At the Tersoff (force field) level, the (110) surface of zinc-blende GaN in F-43m (8.0 Å film) shows a surface energy per unit area of 2.06 J/m².
At the DFT (PBE) level, the (110) surface of W2MoSi6 in Fmmm (7.9 Å film) shows a surface energy per unit area of 2.43 J/m².
At the DFT (PBEsol) level, the SnCuAg₂(100) surface in P2₁/m (4.9-Å-thick slab) shows a surface energy per unit area of 0.79 J/m².
At the DFT (PBEsol) level, the (110) surface of L10 NiFe in P4/mmm (10.7 Å film) (remark: doubtful: it includes the strain energy of another functional's geometry) shows a surface energy per unit area of 3.02 J/m².